DFT results

| Crystal | Space group | System | Method | Remark | Energy of formation [eV] |
|---|---|---|---|---|---|
| Ca3LaAl8 | R3m | neutral missing Al atom (site 4 of 4), relative to the pure elements, supercell of 48 atoms | PET-OMat-S (machine-learned potential) | - | 1.35 |
| Nb4CoAs | P4/mcc | neutral Co-on-Nb antisite, relative to the pure elements, supercell of 24 atoms | r2SCAN | - | 1.80 |
| V3InC2 | P63/mmc | neutral In-on-vanadium antisite (3-fold site), relative to the pure elements, supercell of 48 atoms | PBEsol | - | 3.64 |
| BaAlSiF | P4/nmm | neutral missing Ba atom, relative to the pure elements, supercell of 32 atoms | r2SCAN | doubtful | 5.04 |
| CaFeTeO6 | P312 | neutral interstitial H, relative to the pure elements, supercell of 27 atoms | PBEsol | doubtful | 2.28 |
| Y2Sn3Sb | I41/amd | neutral missing Sn atom (12-fold site), relative to the pure elements, supercell of 24 atoms | LDA | doubtful: it includes the strain energy of another functional's geometry | 2.04 |
| Fe4CoNi7 | P-1 | neutral Fe-on-Ni antisite (site 4 of 4), relative to the pure elements, supercell of 24 atoms | PET-OMat-S (machine-learned potential) | - | 0.09 |
| Zn2V3MnO8 | C2/m | neutral missing vanadium atom (site 1 of 2), relative to the pure elements, supercell of 28 atoms | r2SCAN | - | 4.73 |
| Mg3Sc6O | R-3m | neutral Mg-on-Sc antisite (site 1 of 2), relative to the pure elements, supercell of 40 atoms | PBEsol | - | 0.50 |
| Pt3Ag3Te8 | R-3m | neutral Ag-on-Te antisite (next to 1 Ag and 3 Pt), 28-atom cell, from the pure elements | HSE06 | doubtful: it includes the strain energy of another functional's geometry | 1.48 |
| NpS | Fm-3m | neutral S vacancy, 32-atom cell, S-rich | MACE-MPA-0 (machine-learned potential) | - | 4.76 |
| ZrIrCo4 | F-43m | neutral Co-on-Ir antisite, 24-atom cell, from the pure elements | SevenNet-0 (machine-learned potential) | - | 1.00 |
| Ti2AgAl3 | Amm2 | neutral Ag-on-Al antisite (site 2 of 3), 36-atom cell, from the pure elements | r2SCAN | - | 0.80 |
| ordered Cd0.625Zn0.375Se | P3m1 | neutral interstitial Zn, relative to the pure elements, supercell of 48 atoms | r²SCAN+SOC | doubtful: it includes the strain energy of another functional's geometry | 1.97 |
| Hg2Zn5Se2Te5 | P1 | neutral missing Zn atom (site 5 of 5), relative to the pure elements, supercell of 28 atoms | LDA | doubtful: it includes the strain energy of another functional's geometry | 2.23 |
| CaZnSbH | P3m1 | neutral Zn vacancy, 36-atom cell, from the pure elements | HSE06 | doubtful: it includes the strain energy of another functional's geometry | 2.18 |